According to r2SCAN+rVV10, the reaction P=O + H2O → P(OH)-OH of one molecule with one P=O bond in borophosphosilicate glass with three B and two P to 14 Si (modelled as Si28B6P4O75) (at one 1.45 Å bond picked as typical, with the attacked P bonded to O at 1.45, O at 1.57, O at 1.57 and O at 1.58 Å, and the double bond's O to P at 1.45 Å, the 2nd of 2 such, in the product) (remark: the glass is a bond-switching model) has a distance from the attacked P to the double bond's O of 1.59 Å, a distance from the attacked P to the molecule's O of 1.67 Å, a distance from the molecule's O to the transferred H of 2.04 Å and a distance from the double bond's O to the transferred H of 0.97 Å. According to r2SCAN+rVV10, the reaction P=O + NH3 → P(NH2)-OH of one molecule with one P=O bond in PSG with a 1:8 P:Si atomic ratio (modeled as Si32P4O74) (at one 1.46 Å bond picked as typical, with the attacked P bonded to O at 1.46, O at 1.55, O at 1.57 and O at 1.57 Å, and the double bond's O to 1 P, with the molecule beside it, before it reacts) (remark: the glass is a bond-switching model; other bonds change too) has a distance from the attacked P to the double bond's O of 1.47 Å, a distance from the attacked P to the molecule's N of 3.98 Å, a distance from the molecule's N to the transferred H of 1.02 Å and a distance from the double bond's O to the transferred H of 3.85 Å.